With r2SCAN, we obtain for PaBiO4 in #141 a net spin moment of 0.00 μB per atom.
Calculations on a (10-11)-oriented surface of Mo5TaTe8 in #144 (slab: large) with RPBE yield a C adsorption energy (RPBE) of 1.10 eV, an O adsorption energy (RPBE) of -0.76 eV and a ΔE_C* − ΔE_O* (RPBE) of 1.86 eV.
Calculations on Cu3Ba in #166 with r2SCAN yield a ρ of 6.38 g/cm3, an E_compound − E_competing phases of -5 meV/atom, a cohesive energy Ec of 3.46 eV/atom and a total DOS at the Fermi energy of 0.41 per eV per atom.
With r2SCAN, we obtain for TaTl3S4 in #217 a ρ of 6.59 g/cm3, an E_compound − E_competing phases of -56 meV/atom and a cohesive energy Ec of 4.05 eV/atom.